Formula  Case  Theory  Remark  Bond length O-Ga [Å]  Bond length O-C (to the adsorbate) [Å]
pristine surface of amorphous InGaZnO$_{4}$  surface O atom (bonded to Ga, and to C of the adsorbate; 0.1 Å above the adsorbate-free surface's top heavy atom) beside intact adsorbed hexafluorobutadiene, coverage 0.86 per nm²  r2SCAN+rVV10  one small patch, and a learned potential made the glass; a bond of the surface opens  1.83  1.32